Simulation summary

crystal & case & method & remark & segregation energy at the most favorable site relative to the corresponding bulk RuAl site, negative if segregating [eV] \\
\hline
copper replacing aluminum at a Σ5 (210)[001] symmetrical tilt boundary in CsCl-structured RuAl & GB solute coverage = 0.84 atoms nm⁻² & PBEsol & not checked against measurements & -0.53 \\